Task: estimate the r²SCAN+rVV10 result for Li4Lu5Po8Te2 (P-3m1, trigonal).
Answer: volume 29.9 Å³/atom